Crystal & Symmetry & Case & Theory & Result & experiment \\
\hline
ordered Sc₀.₆₂₅Al₀.₃₇₅N & P-6m2 & - & DFT-r2SCAN & theoretical lowest direct bandgap 2.415 eV & - \\
Cd₄SSeTe₂ & Pm & - & DFT-PBEsol & average volume per atom 30 Å3/atom & - \\
NbWMo2S8 & Pmm2 & +2.4% uniaxial strain along [100], other dimensions held & GFN1-xTB (tight binding) & electronic DOS in a window of about ±0.4 eV centered on the Fermi energy 0.392 states/eV per atom; strain-induced change in total energy 4.744 meV atom⁻¹; uniaxial stress σ (positive in tension) 3.350 GPa & - \\
MgAl2O4 & R3m & - & DFT-PBEsol & Hill shear modulus 104.2 GPa; Young's modulus E in the Hill approximation 264.7 GPa; relative energy vs. the Imma polymorph 3.31 meV atom⁻¹ & MgAl2O4 (spinel, Fd-3m): shear modulus = 108.3 GPa (single crystal, 298 K, natural crystal, isotropic Hashin-Shtrikman average of single-crystal constants, rectangular parallelepiped resonance), Young's modulus = 260 GPa (298 K) \\